The reaction Hf(OiPr)2* + 2 F* → Hf vacancy + HfF2(OiPr)2(g) at a top Hf atom (originally bonded to 6 F; already out on the surface, 6.3 Å from its lattice site) on HfO2(-111) (monoclinic, fluorinated surface, 18.3 F/nm²) (after surface restructuring, in a cell of 1.31 nm²) was studied in rev-vdW-DF2//r²SCAN+rVV10 (remark: not checked against measurements; includes a rearrangement of the surface; the surface has many rebuilt forms, and lower ones may exist; the surface is metastable, as it has a lower form), where its energy required for desorption of the etch product equals 2.52 eV.